Formula; Functional; Shortest nearest-neighbour distance across the interface [Å]; Interfacial dipole energy [eV]
Ta2B(001) grown on SrO(100); r2SCAN+rVV10; 2.14; 4.57